| Formula | Functional | Remark | Activation barrier from the adsorbed reactant [eV] |
|---|---|---|---|
| dissociation of adsorbed RuH$_2$(PF$_3$)$_2$ into adsorbed RuH(PF$_3$)$_2$ and H on Ru(0001) | rev-vdW-DF2 | this method missed its lab check; a ligand is bound by another atom than usual | 0.15 |